Relaxed structures from a DFT study of a Ge vacancy near the interface of SiO2 on Si0.5Ge0.5(001) strained to Si

They can include metastable forms and reference structures, such as a clean host or a free molecule. Learned potentials proposed many of the starting structures, and made any amorphous part.

A periodic cell (Ge43H6O69Si89, charge -2), relaxed in HSE06:
207
Lattice="10.8886 0 0 0 10.8886 0 0.5626 0.159 30.5215" pbc="T T T"
H 2.285 1.888 0.029
O 2.935 8.086 0.163
O 8.411 2.631 0.297
Si 4.452 4.155 0.673
Si 1.762 7.028 0.662
Si 3.998 9.236 0.707
Si 7.326 1.499 0.813
Si 1.429 1.055 0.863
Si 9.513 3.705 0.902
Si 7.657 7.269 0.901
Si 9.245 9.069 0.863
Si 2.865 5.358 1.939
Ge 5.716 8.158 1.981
Ge 5.748 2.751 2.072
Ge 0.236 8.167 2.082
Ge 0.176 2.537 2.208
Si 8.475 5.421 2.153
Si 2.837 10.648 2.203
Si 8.33 10.787 2.18
Ge 4.254 1.314 3.387
Si 1.56 4.03 3.427
Ge 4.259 6.753 3.367
Si 7.08 4.083 3.51
Si 6.953 9.493 3.54
Ge 9.686 1.196 3.628
Ge 9.901 6.709 3.62
Si 1.585 9.316 3.691
Si 2.933 2.73 4.785
Ge 5.605 5.377 4.832
Si 8.37 2.716 4.902
Si 8.395 8.138 4.86
Ge 5.56 10.837 4.901
Ge 0.203 10.726 5.009
Ge 0.482 5.39 5.11
Si 2.894 7.839 5.059
Si 3.986 4.292 6.182
Ge 6.98 6.806 6.245
Si 4.169 9.454 6.243
Ge 1.57 1.385 6.252
Ge 6.933 1.402 6.272
Si 9.713 4.059 6.258
Si 9.731 9.361 6.365
Si 2.262 6.062 6.856
Ge 5.453 2.893 7.6
Si 8.328 5.399 7.617
Ge 0.408 7.901 7.622
Si 2.844 10.825 7.633
Ge 0.182 2.766 7.702
Ge 5.576 8.195 7.678
Si 8.315 10.836 7.66
Si 1.59 4.336 8.816
Ge 3.943 6.771 8.813
Ge 4.133 1.415 8.983
Si 6.928 4.131 9.015
Ge 9.652 6.8 9.026
Si 1.477 9.512 9.036
Ge 9.615 1.375 9.054
Si 6.936 9.569 9.054
Si 2.807 2.886 10.301
Ge 5.464 5.485 10.319
Ge 5.518 0.053 10.412
Si 8.253 2.787 10.435
Ge 11.022 5.367 10.402
Si 2.864 8.232 10.407
Si 8.282 8.195 10.378
Ge 10.994 10.858 10.447
Ge 1.542 1.434 11.754
Si 4.174 4.11 11.782
Si 9.624 4.096 11.838
Ge 1.514 6.805 11.786
Ge 6.919 6.83 11.772
Si 9.574 9.502 11.799
Si 4.136 9.612 11.816
Ge 6.886 1.428 11.851
Ge 5.555 8.281 13.146
Si 8.194 10.823 13.148
Ge 11.033 2.751 13.205
Si 2.88 5.44 13.198
Si 8.277 5.446 13.209
Ge 10.944 8.139 13.176
Ge 5.507 2.832 13.312
Si 2.826 10.947 13.253
Ge 9.588 1.271 14.464
Si 1.437 9.492 14.51
Si 1.559 4.102 14.591
Ge 4.233 6.884 14.572
Si 6.875 9.559 14.635
Si 6.978 4.176 14.68
Ge 9.589 6.803 14.694
Ge 4.126 1.428 14.78
Si 10.902 10.738 15.83
Si 8.333 2.684 15.901
Si 2.778 8.205 15.925
Ge 11.09 5.411 16.019
Si 8.217 8.247 16.04
Ge 5.779 5.734 16.07
Ge 5.577 10.912 16.136
Si 2.97 3.026 16.174
O 1.028 0.867 16.616
Si 10.035 3.639 17.174
Si 4.191 4.627 17.306
Si 1.795 6.602 17.325
Si 3.96 9.613 17.344
Si 9.388 9.765 17.311
Si 7.285 1.193 17.363
Si 0.753 2.041 17.689
O 2.242 2.692 17.668
Ge 6.91 7.188 17.747
O 3.032 5.665 17.863
O 8.381 10.957 17.864
H 3.052 10.554 18.056
H 9.602 4.042 18.525
O 4.983 4.003 18.595
O 9.95 8.975 18.647
O 6.783 2.04 18.675
O 1.07 7.224 18.65
Si 5.323 8.559 18.879
O 11.176 1.312 19.062
Si 6.287 3.426 19.338
O 7.513 4.494 19.416
Si 10.608 7.689 19.384
O 9.572 6.434 19.453
Si 7.99 6.044 19.634
O 5.93 9.845 19.736
O 4.766 7.539 20.058
Si 10.905 1.279 20.639
O 5.811 3.118 20.841
O 11.044 8.165 20.872
O 9.323 1.212 21.033
O 0.655 2.621 21.237
O 7.759 6.32 21.242
Si 5.643 10.41 21.223
O 0.685 10.801 21.217
O 4.648 0.788 21.284
O 3.248 2.956 21.552
Si 4.718 2.343 21.725
Si 4.594 7.677 21.661
Si 10.928 9.45 21.835
O 7.037 10.904 21.849
O 1.608 4.973 21.94
O 3.076 7.263 22.028
Si 8.592 0.251 22.123
Si 1.784 3.354 22.11
O 4.943 9.21 22.069
O 9.348 9.712 22.096
O 5.567 6.704 22.502
Si 7.057 6.114 22.688
Si 2.349 6.082 22.852
O 7.002 4.555 23.147
O 5.247 2.518 23.246
O 0.779 9.166 23.232
O 8.749 0.903 23.584
O 1.529 2.844 23.617
O 3.478 5.251 23.656
O 1.343 6.716 23.934
O 7.784 6.936 23.884
Si 6.228 3.486 24.096
H 1.975 3.26 24.36
Si 0.691 8.103 24.439
O 10.054 7.807 24.804
O 7.234 2.545 24.934
Si 8.117 1.192 25.034
O 5.348 4.321 25.164
Si 3.939 5.094 25.185
Si 8.633 7.222 25.235
O 7.211 10.803 25.491
O 1.448 8.688 25.715
O 2.764 4.187 25.845
O 4.086 6.543 25.858
O 9.355 1.451 26.035
O 8.824 5.827 26.046
O 7.961 8.354 26.187
O 5.453 8.813 26.236
Si 6.892 9.542 26.471
H 2.888 10.621 26.452
O 0.811 2.647 26.723
Si 4.569 7.64 26.947
Si 2.177 9.439 26.949
Si 10.196 2.209 27.187
Si 2.084 3.538 27.167
O 9.413 3.601 27.504
Si 9.047 5.187 27.525
O 3.258 8.37 27.554
O 3.199 2.61 27.862
O 5.376 4.146 27.93
O 5.445 6.824 28.041
O 1.069 9.903 28.025
O 6.905 10.139 27.976
O 1.678 4.748 28.136
O 10.265 6.008 28.229
O 5.442 1.45 28.325
O 7.662 5.379 28.321
O 10.362 1.129 28.385
Si 4.642 2.833 28.559
Si 6.083 5.446 28.625
Si 6.19 0.212 29.078
Si 0.642 5.5 29.126
Si 11.075 10.732 29.108
O 10.013 9.719 29.793
O 1.462 6.677 29.853
O 5.117 10.225 29.91
O 7.317 0.871 30.012
H 7.995 7.127 29.989
O 4.462 3.197 30.113
O 10.941 4.423 30.151
O 5.836 5.38 30.221
O 1.112 0.343 30.308

A periodic cell (Ge43H6O69Si89, charge -3, net moment 1 μB), relaxed in HSE06:
207
Lattice="10.8886 0 0 0 10.8886 0 0.5626 0.159 30.5215" pbc="T T T"
O 2.892 8.145 0.154
O 8.383 2.667 0.297
Si 4.432 4.155 0.682
Si 1.727 7.072 0.655
Si 3.963 9.298 0.681
Si 1.358 1.241 0.77
Si 7.298 1.538 0.827
Si 9.193 9.098 0.829
Si 9.456 3.77 0.916
Si 7.578 7.328 0.861
Si 2.831 5.375 1.916
Ge 0.179 8.221 2.043
Ge 5.646 8.188 1.986
Ge 5.737 2.793 2.108
Si 8.402 5.497 2.124
Si 2.818 10.839 2.057
Ge 0.133 2.631 2.233
Si 8.293 10.813 2.176
Ge 4.231 1.36 3.4
Ge 4.15 6.814 3.375
Si 1.51 4.142 3.466
Si 7.042 4.16 3.533
Si 1.57 9.487 3.522
Si 6.897 9.525 3.529
Ge 9.627 1.269 3.615
Ge 9.871 6.732 3.586
Si 2.882 2.77 4.781
Ge 5.531 5.446 4.841
Si 8.365 8.17 4.821
Si 8.366 2.8 4.923
Si 2.62 7.904 4.932
Ge 0.16 10.772 4.945
Ge 5.499 10.831 4.922
Ge 0.635 5.703 5.176
Ge 1.548 1.38 6.231
Ge 6.961 1.387 6.233
Si 4.086 4.167 6.241
Si 9.782 4.179 6.175
Ge 6.981 6.818 6.232
Si 4.037 9.399 6.157
Si 9.711 9.387 6.327
Ge 0.454 7.906 7.443
Si 2.567 5.592 7.453
Ge 5.543 2.811 7.621
Ge 11.025 2.768 7.638
Si 8.35 5.401 7.593
Ge 5.52 8.197 7.605
Si 2.822 10.805 7.609
Si 8.306 10.823 7.625
Ge 9.71 6.832 8.945
Ge 9.624 1.35 9.031
Ge 4.158 1.355 8.967
Si 1.554 4.114 8.994
Si 6.981 4.112 9.012
Ge 4.085 6.763 8.958
Si 1.447 9.475 8.988
Si 6.924 9.525 9.015
Si 8.301 8.157 10.339
Si 2.865 2.752 10.396
Si 8.285 2.758 10.432
Ge 5.556 5.43 10.395
Ge 11.004 5.381 10.399
Si 2.835 8.219 10.401
Ge 11.011 10.829 10.432
Ge 5.537 10.892 10.406
Ge 1.546 1.353 11.808
Ge 6.901 1.399 11.839
Si 4.206 4.071 11.816
Si 9.644 4.073 11.841
Ge 1.523 6.775 11.794
Ge 6.984 6.81 11.803
Si 9.573 9.48 11.774
Si 4.146 9.572 11.813
Ge 5.572 8.247 13.148
Si 8.208 10.798 13.143
Ge 11.054 2.73 13.215
Si 2.894 5.41 13.208
Si 8.314 5.415 13.236
Ge 10.945 8.119 13.167
Ge 5.537 2.793 13.33
Si 2.846 10.885 13.285
Ge 9.601 1.246 14.466
Si 1.442 9.445 14.526
Si 1.576 4.076 14.607
Ge 4.249 6.856 14.579
Si 6.889 9.536 14.634
Si 7.001 4.145 14.695
Ge 9.617 6.78 14.711
Ge 4.148 1.394 14.79
Si 10.915 10.712 15.833
Si 8.352 2.654 15.916
Si 2.787 8.165 15.94
Ge 11.113 5.389 16.041
Si 8.232 8.225 16.043
Ge 5.796 5.708 16.078
Ge 5.599 10.884 16.148
Si 2.995 2.997 16.178
O 1.047 0.834 16.626
Si 10.055 3.611 17.186
Si 4.212 4.6 17.313
Si 3.97 9.589 17.342
Si 9.404 9.741 17.315
Si 7.305 1.164 17.379
Si 1.816 6.569 17.352
Si 0.777 2.015 17.69
O 2.268 2.66 17.675
Ge 6.921 7.171 17.751
O 3.053 5.63 17.889
O 8.401 10.929 17.886
H 3.067 10.528 18.063
H 9.629 4.002 18.544
O 5.004 3.97 18.602
O 9.974 8.948 18.65
O 6.808 2.012 18.696
O 1.093 7.191 18.683
Si 5.33 8.543 18.876
O 11.207 1.295 19.071
Si 6.31 3.403 19.346
O 7.531 4.475 19.426
Si 10.624 7.666 19.396
O 9.585 6.414 19.47
Si 7.999 6.03 19.636
O 5.929 9.834 19.736
O 4.763 7.53 20.059
Si 10.919 1.268 20.642
O 5.83 3.103 20.851
O 11.047 8.153 20.887
O 9.333 1.2 21.02
O 7.754 6.316 21.241
Si 5.644 10.402 21.22
O 0.695 10.791 21.228
O 4.651 0.783 21.29
O 0.661 2.61 21.253
O 3.256 2.956 21.54
Si 4.724 2.34 21.727
Si 4.588 7.673 21.659
Si 10.933 9.442 21.845
O 7.043 10.894 21.838
O 1.611 4.967 21.947
O 3.069 7.264 22.028
Si 8.597 0.25 22.115
Si 1.796 3.349 22.115
O 4.942 9.205 22.069
O 9.354 9.711 22.104
O 5.557 6.697 22.498
Si 7.05 6.115 22.685
Si 2.349 6.081 22.858
O 6.997 4.557 23.147
O 0.786 9.165 23.243
O 5.238 2.523 23.252
O 8.744 0.925 23.564
O 1.56 2.838 23.623
O 3.481 5.257 23.66
O 1.341 6.714 23.939
O 7.769 6.949 23.874
Si 6.22 3.493 24.1
H 1.985 3.269 24.37
Si 0.685 8.099 24.449
O 10.043 7.801 24.782
O 7.229 2.552 24.931
Si 8.119 1.204 25.021
O 5.344 4.332 25.166
Si 3.939 5.114 25.195
Si 8.62 7.23 25.227
O 7.218 10.809 25.465
O 1.423 8.68 25.735
O 4.098 6.571 25.845
O 2.757 4.222 25.856
O 9.366 1.47 26.003
O 8.799 5.833 26.03
O 7.962 8.37 26.174
O 5.457 8.838 26.25
H 2.869 10.62 26.431
Si 6.901 9.563 26.471
O 0.811 2.671 26.702
Si 4.572 7.66 26.954
Si 2.161 9.447 26.959
Si 10.195 2.232 27.165
Si 2.078 3.559 27.177
O 9.403 3.618 27.474
Si 9.035 5.202 27.515
O 3.253 8.383 27.549
O 3.198 2.627 27.853
O 5.358 4.16 27.926
O 5.441 6.834 28.038
O 1.063 9.93 28.031
O 6.944 10.181 27.96
O 1.657 4.753 28.151
O 10.258 6.031 28.191
O 5.437 1.456 28.276
O 7.65 5.383 28.309
O 10.351 1.156 28.357
Si 4.643 2.834 28.559
Si 6.073 5.452 28.63
Si 6.192 0.237 29.061
Si 0.618 5.531 29.127
Si 11.049 10.763 29.104
O 1.448 6.714 29.823
O 9.96 9.766 29.755
O 5.121 10.213 29.847
H 7.9 7.203 29.945
O 7.279 0.928 30.011
O 4.498 3.154 30.122
O 10.881 4.478 30.149
O 5.819 5.376 30.216
O 1.066 0.385 30.31
H 2.533 2.337 30.349

A periodic cell (Ge43H6O69Si89, charge -4), relaxed in HSE06:
207
Lattice="10.8886 0 0 0 10.8886 0 0.5626 0.159 30.5215" pbc="T T T"
O 2.877 8.141 0.151
O 8.388 2.662 0.303
Si 4.424 4.154 0.7
Si 1.716 7.07 0.671
Si 3.947 9.291 0.696
Si 1.352 1.245 0.798
Si 7.296 1.538 0.837
Si 9.183 9.094 0.829
Si 9.454 3.774 0.923
Si 7.559 7.336 0.851
Si 2.823 5.372 1.933
Ge 5.63 8.184 1.999
Ge 5.732 2.788 2.121
Si 8.385 5.506 2.108
Ge 0.158 8.213 2.053
Si 2.796 10.82 2.08
Si 8.284 10.81 2.182
Ge 0.142 2.661 2.255
Ge 4.209 1.357 3.403
Ge 4.139 6.807 3.399
Si 1.505 4.179 3.519
Si 7.042 4.166 3.534
Si 1.547 9.465 3.55
Si 6.87 9.536 3.533
Ge 9.624 1.283 3.608
Ge 9.841 6.727 3.595
Si 2.886 2.774 4.793
Si 8.338 8.186 4.809
Si 8.377 2.817 4.923
Ge 5.523 5.423 4.856
Ge 5.479 10.835 4.932
Si 2.595 7.875 4.973
Ge 0.132 10.774 4.951
Ge 0.661 5.804 5.243
Ge 1.543 1.375 6.227
Ge 6.969 1.395 6.227
Si 9.799 4.202 6.175
Ge 6.975 6.817 6.227
Si 4.026 9.387 6.17
Si 4.124 4.111 6.282
Si 9.646 9.422 6.334
Ge 0.398 7.95 7.337
Si 2.614 5.571 7.375
Ge 0.153 2.782 7.637
Ge 5.578 2.782 7.627
Si 8.35 5.403 7.592
Ge 5.515 8.184 7.614
Si 2.813 10.799 7.613
Si 8.281 10.845 7.619
Ge 4.084 6.716 8.941
Ge 9.728 6.849 8.911
Ge 4.165 1.344 8.967
Ge 9.636 1.348 9.02
Si 1.614 4.123 8.959
Si 6.994 4.105 9.018
Si 1.421 9.448 8.952
Si 6.925 9.522 9.012
Si 8.316 8.153 10.323
Si 2.872 2.749 10.39
Si 8.304 2.754 10.427
Ge 5.572 5.427 10.4
Ge 11.03 5.379 10.353
Si 2.829 8.196 10.361
Ge 11.025 10.818 10.42
Ge 5.536 10.878 10.407
Ge 1.557 1.345 11.799
Ge 6.909 1.394 11.83
Si 4.216 4.066 11.811
Si 9.668 4.081 11.818
Ge 1.527 6.769 11.778
Ge 7.004 6.806 11.796
Si 9.579 9.479 11.764
Si 4.136 9.551 11.791
Ge 5.576 8.241 13.131
Si 8.216 10.795 13.137
Ge 11.068 2.732 13.201
Si 2.901 5.406 13.197
Si 8.334 5.413 13.225
Ge 10.951 8.116 13.156
Ge 5.545 2.789 13.326
Si 2.853 10.871 13.274
Ge 9.615 1.246 14.455
Si 1.45 9.439 14.52
Si 1.585 4.074 14.602
Ge 4.255 6.854 14.569
Si 6.891 9.531 14.623
Si 7.016 4.141 14.681
Ge 9.629 6.776 14.708
Ge 4.155 1.386 14.781
Si 10.922 10.706 15.825
Si 8.362 2.649 15.908
Si 2.794 8.161 15.937
Ge 11.126 5.386 16.04
Si 8.236 8.22 16.034
Ge 5.806 5.701 16.065
Ge 5.608 10.881 16.144
Si 3.003 2.992 16.17
O 1.048 0.814 16.645
Si 10.063 3.607 17.18
Si 4.221 4.596 17.303
Si 3.976 9.587 17.336
Si 9.408 9.735 17.303
Si 7.316 1.16 17.372
Si 1.828 6.563 17.351
Si 0.783 2.013 17.687
O 2.276 2.653 17.671
Ge 6.924 7.167 17.744
O 3.068 5.628 17.893
O 8.412 10.926 17.888
H 3.08 10.523 18.073
H 9.638 3.993 18.542
O 5.014 3.966 18.597
O 9.984 8.943 18.642
O 6.823 2.009 18.696
O 1.104 7.182 18.688
Si 5.334 8.539 18.868
O 11.219 1.311 19.084
Si 6.319 3.4 19.338
O 7.538 4.474 19.434
Si 10.632 7.663 19.389
O 9.591 6.412 19.476
Si 8.002 6.034 19.631
O 5.93 9.829 19.738
O 4.763 7.532 20.06
Si 10.92 1.272 20.648
O 5.834 3.099 20.845
O 11.052 8.155 20.883
O 9.333 1.202 21.025
O 7.756 6.32 21.241
Si 5.641 10.402 21.218
O 0.693 10.793 21.235
O 4.649 0.784 21.293
O 0.656 2.609 21.279
O 3.257 2.961 21.535
Si 4.725 2.343 21.72
Si 4.587 7.675 21.656
Si 10.931 9.44 21.842
O 7.039 10.895 21.84
O 1.609 4.967 21.962
O 3.069 7.264 22.031
Si 8.594 0.247 22.114
Si 1.8 3.35 22.125
O 4.938 9.208 22.071
O 9.35 9.707 22.099
O 5.557 6.701 22.498
Si 7.051 6.12 22.683
Si 2.351 6.085 22.866
O 6.997 4.561 23.145
O 5.234 2.53 23.247
O 0.778 9.164 23.243
O 8.742 0.913 23.567
O 1.583 2.835 23.635
O 3.485 5.261 23.664
O 1.347 6.721 23.949
O 7.766 6.954 23.875
Si 6.219 3.497 24.096
H 2.007 3.271 24.381
Si 0.681 8.104 24.455
O 10.04 7.798 24.783
O 7.229 2.552 24.92
Si 8.117 1.203 25.022
O 5.346 4.334 25.166
Si 3.94 5.115 25.201
Si 8.613 7.234 25.231
O 7.211 10.815 25.472
O 1.412 8.695 25.74
O 4.095 6.573 25.847
O 2.759 4.22 25.856
O 9.366 1.476 25.997
O 8.787 5.839 26.034
O 7.958 8.379 26.172
O 5.452 8.838 26.253
H 2.868 10.621 26.433
Si 6.893 9.568 26.481
O 0.806 2.68 26.699
Si 4.567 7.661 26.96
Si 2.155 9.455 26.969
Si 10.191 2.239 27.165
Si 2.073 3.564 27.182
O 9.394 3.623 27.464
Si 9.027 5.207 27.521
O 3.245 8.383 27.547
O 3.19 2.632 27.858
O 5.35 4.16 27.927
O 5.436 6.832 28.039
O 1.062 9.944 28.04
O 6.931 10.183 27.968
O 1.649 4.766 28.142
O 10.252 6.035 28.19
O 10.344 1.161 28.35
O 5.423 1.452 28.276
O 7.64 5.38 28.309
Si 4.636 2.834 28.568
Si 6.064 5.45 28.641
Si 6.179 0.239 29.076
Si 0.61 5.532 29.133
Si 11.04 10.775 29.116
O 1.44 6.712 29.829
O 9.947 9.778 29.75
H 7.85 7.247 29.93
O 5.109 10.215 29.858
O 7.271 0.94 30.009
O 4.497 3.155 30.126
O 10.87 4.464 30.133
O 5.807 5.375 30.221
O 1.05 0.414 30.314
H 2.554 2.321 30.376

A periodic cell (Ge43H6O69Si89, charge +2), relaxed in HSE06:
207
Lattice="10.8886 0 0 0 10.8886 0 0.5626 0.159 30.5215" pbc="T T T"
O 2.923 8.149 0.141
O 8.435 2.7 0.319
Si 4.446 4.152 0.614
Si 1.746 7.078 0.563
Si 3.994 9.304 0.609
Si 1.358 1.24 0.748
Si 7.337 1.557 0.758
Si 9.204 9.115 0.775
Si 9.511 3.8 0.902
Si 7.65 7.296 0.872
Si 2.829 5.387 1.856
Ge 5.707 8.22 1.904
Ge 5.777 2.816 2.043
Ge 0.193 8.203 1.965
Si 2.865 10.84 2.016
Si 8.329 10.838 2.122
Ge 0.186 2.68 2.243
Si 8.471 5.487 2.185
Ge 4.262 1.388 3.325
Ge 4.257 6.737 3.258
Si 1.448 9.581 3.422
Si 1.603 4.162 3.484
Si 7.05 4.163 3.513
Si 6.935 9.538 3.46
Ge 9.65 1.3 3.565
Ge 9.933 6.802 3.611
Si 3.064 8.356 4.53
Si 2.926 2.737 4.765
Ge 5.566 5.439 4.847
Si 8.342 8.176 4.796
Ge 5.577 10.896 4.83
Si 8.382 2.811 4.879
Ge 0.15 10.836 4.948
Ge 0.54 5.561 5.226
Ge 1.559 1.404 6.222
Ge 6.984 1.409 6.232
Si 4.148 4.101 6.197
Ge 6.99 6.824 6.218
Si 4.176 9.522 6.233
Si 9.617 9.481 6.244
Si 9.751 4.135 6.282
Si 2.603 5.412 7.438
Si 8.287 5.385 7.612
Ge 5.557 8.175 7.62
Si 2.827 10.854 7.606
Ge 11.011 2.703 7.675
Ge 5.544 2.777 7.652
Ge 10.971 8.14 7.67
Si 8.265 10.841 7.667
Ge 4.034 6.786 8.908
Ge 4.163 1.346 9.003
Si 1.492 4.067 9.025
Si 6.95 4.083 9.037
Ge 9.614 6.716 9.046
Si 1.516 9.497 9.002
Si 6.909 9.524 9.043
Ge 9.586 1.331 9.068
Si 2.864 2.74 10.415
Ge 5.494 5.406 10.373
Si 2.817 8.186 10.43
Si 8.259 8.17 10.391
Ge 10.976 10.809 10.447
Ge 5.529 10.883 10.445
Si 8.261 2.749 10.472
Ge 11.009 5.355 10.469
Ge 1.535 1.334 11.809
Si 4.184 4.06 11.835
Ge 1.511 6.769 11.84
Ge 6.925 6.786 11.806
Si 9.569 9.456 11.809
Si 4.139 9.551 11.829
Ge 6.885 1.392 11.874
Si 9.62 4.046 11.879
Ge 11.034 2.697 13.238
Si 2.889 5.401 13.234
Si 8.276 5.401 13.247
Ge 10.928 8.102 13.208
Ge 5.551 8.232 13.177
Si 8.194 10.788 13.162
Si 2.833 10.871 13.293
Ge 5.523 2.788 13.358
Ge 9.579 1.227 14.489
Si 1.432 9.437 14.543
Si 1.569 4.056 14.614
Ge 4.245 6.828 14.611
Si 6.981 4.142 14.728
Ge 9.582 6.765 14.73
Si 6.883 9.52 14.651
Ge 4.134 1.375 14.8
Si 8.345 2.649 15.931
Si 2.785 8.159 15.943
Si 10.908 10.709 15.856
Ge 11.09 5.365 16.036
Ge 5.796 5.71 16.116
Si 8.219 8.219 16.066
Si 2.987 2.982 16.192
Ge 5.585 10.869 16.155
O 1.04 0.875 16.57
Si 10.048 3.598 17.208
Si 4.202 4.585 17.338
Si 9.401 9.737 17.347
Si 7.286 1.163 17.394
Si 1.794 6.565 17.354
Si 3.953 9.584 17.352
Si 0.773 1.997 17.711
O 2.263 2.652 17.67
Ge 6.92 7.175 17.784
O 3.026 5.614 17.855
O 8.381 10.922 17.864
H 3.024 10.549 17.999
H 9.598 4.028 18.54
O 4.995 3.965 18.607
O 6.784 2.018 18.68
O 1.07 7.196 18.657
O 9.961 8.937 18.654
Si 5.313 8.557 18.906
O 11.196 1.233 19.047
Si 6.3 3.401 19.371
O 7.524 4.474 19.396
Si 10.619 7.664 19.424
O 9.582 6.407 19.453
Si 8.009 6.011 19.661
O 5.907 9.858 19.72
O 4.749 7.527 20.048
Si 10.931 1.251 20.642
O 5.833 3.103 20.865
O 11.056 8.155 20.894
O 9.344 1.188 21.004
O 0.682 2.618 21.176
O 7.752 6.309 21.24
Si 5.642 10.412 21.231
O 0.715 10.785 21.233
O 4.653 0.791 21.297
O 3.261 2.978 21.539
Si 4.716 2.344 21.748
Si 4.574 7.67 21.662
O 7.056 10.883 21.822
Si 10.95 9.444 21.869
O 1.592 4.973 21.954
O 3.056 7.261 22.017
Si 8.606 0.247 22.111
Si 1.785 3.353 22.091
O 4.943 9.201 22.054
O 9.371 9.712 22.12
O 5.55 6.688 22.48
Si 7.037 6.109 22.688
Si 2.347 6.079 22.86
O 6.997 4.553 23.146
O 5.236 2.525 23.269
O 0.803 9.158 23.263
O 8.748 0.943 23.553
O 1.519 2.811 23.585
O 3.493 5.249 23.643
O 7.748 6.952 23.873
O 1.387 6.72 23.983
Si 6.225 3.495 24.106
H 1.97 3.216 24.328
Si 0.689 8.091 24.465
O 10.048 7.763 24.771
O 7.235 2.562 24.949
Si 8.12 1.212 25.003
O 5.357 4.341 25.181
Si 3.949 5.115 25.171
Si 8.617 7.222 25.207
O 7.223 10.814 25.452
O 1.358 8.689 25.795
O 2.775 4.217 25.851
O 4.092 6.567 25.851
O 9.353 1.456 26.023
O 8.773 5.824 26.031
O 7.976 8.36 26.176
O 5.466 8.846 26.234
Si 6.918 9.557 26.427
H 2.866 10.636 26.381
O 0.805 2.67 26.698
Si 4.573 7.675 26.921
Si 2.178 9.47 26.941
Si 10.189 2.237 27.148
Si 2.078 3.555 27.14
O 9.408 3.619 27.512
Si 9.018 5.198 27.496
O 3.272 8.412 27.548
O 3.179 2.624 27.87
O 5.347 4.178 27.939
O 6.964 10.171 27.942
O 5.436 6.864 28.045
O 1.663 4.741 28.147
O 1.171 9.99 28.113
O 10.234 6.033 28.208
O 5.455 1.478 28.27
O 7.653 5.389 28.345
O 10.365 1.182 28.383
Si 4.634 2.843 28.521
Si 6.069 5.481 28.594
Si 6.232 0.255 28.994
Si 0.624 5.545 29.068
Si 11.063 10.789 29.091
O 9.986 9.738 29.728
O 1.459 6.743 29.778
O 5.171 10.257 29.854
O 7.319 0.94 29.978
H 8.004 7.041 29.992
O 4.487 3.142 30.117
O 10.95 4.55 30.203
O 5.801 5.41 30.21
H 2.579 2.254 30.288
O 0.935 0.404 30.438
